Crystal & Space group & System & Functional & Remark & Net moment [μB per atom] \\
\hline
CrSO$_4$ & No. 15 & - & PBEsol & - & 0.67 \\
C4H24Cl2N8NiO8S4 & P-1 & - & LDA & - & 0.04 \\
PdCo$_2$Pt$_5$Ni$_2$ & No. 10 & +2% [100] uniaxial strain, lateral dimensions fixed & r2SCAN & - & 0.81 \\
PuCo$_2$ & No. 227 & - & WC & doubtful & 1.11 \\
VMnFe4 & F-43m & on the lattice of VMoFe4 & r2SCAN & doubtful & 1.91 \\
Mn$_5$Ga & No. 65 & +0.5% biaxial strain parallel to (001) & PBEsol & - & 0.57 \\
Fe$_9$Al$_2$Ga & No. 12 & Immm site ordering & HSE06 & doubtful: the cells may be in different spin or electronic states, so their differences needn't come from the stated change & 2.02 \\
RbFeF6 & R-3m & spins up-up-down & HSE06 & - & 0.12 \\
Fe$_2$PtAgNi$_4$ & No. 123 & - & LDA & - & 1.07 \\
Cr$_3$Se$_4$ & No. 2 & -1.5% biaxial strain parallel to (001) & HISS & - & 0.00 \\
PtNi2 & P-3m1 & on the lattice of CoNi2 & r2SCAN & - & 0.53 \\
CsNiRhCl6 & P-31m & +1.5% shear strain between [11-20] and [1-100] & r2SCAN & - & 0.20 \\
LiLu$_2$RuO$_6$ & No. 12 & - & AK13 & - & 0.30 \\
MnAu5 & Pmmn & spins ferromagnetic & SCAN & - & 0.75 \\
VCu$_8$ & No. 139 & at the lattice parameters of VRh$_8$ & HISS & - & 0.41 \\
MoVS$_2$Se$_2$ & No. 187 & - & r2SCAN+D3(BJ) & - & 0.16 \\
Fe$_2$BC$_3$ & No. 42 & - & r2SCAN & - & 0.87 \\
MgMnCoPt & P-42m & - & HSE12 & - & 1.42 \\
MnCo & No. 221 & - & rSCAN & - & 2.04 \\
Fe$_2$Co & No. 164 & +2.4% biaxial strain parallel to (0001) & TM & - & 2.33 \\
CrMn$_3$Te$_8$ & No. 166 & - & optB88-vdW & - & 0.95 \\
CoPd$_2$Zn & No. 99 & -0.75% biaxial strain parallel to (001) & PBEsol & - & 0.45 \\
RaMnTeO$_6$ & No. 149 & - & DD-r2SCANH & - & 0.33 \\
Zr$_2$TiVS$_8$ & No. 164 & at 1 GPa & LDA (VWN)+U & - & 0.09 \\